Rb2HOBr [P2_1/m] by r2SCAN+rVV10 → volume per atom 25.5 Å³/atom